First-principles data

| compound | symmetry | system | functional | remark | VBM depth below vacuum [eV] |
|---|---|---|---|---|---|
| Zn₂PBr | R3m | nanosheet, 1 layer | LDA | doubtful | 4.43 |